Computed values

Calculations on O2 adsorbed on the α-cristobalite SiO2 (101) surface (4.9 single silanols nm⁻²) (intact molecule, surface coverage 0.61 nm^-2) with r²SCAN+rVV10 yield a minimum nonbonded O(ads)···Si(surf) distance of 3.38 Å and a largest change in oxygen-oxygen bond length on adsorption of 0.001 Å.

With r²SCAN+rVV10, we obtain for benzaldehyde adsorbed on Si(100)-(2×1), with one H on each dimer atom (intact molecule, surface coverage 0.85 nm^-2) (remark: at best metastable, as a reacted form is lower in r2SCAN+rVV10) a minimum nonbonded O(ads)···Si(surf) distance of 3.15 Å.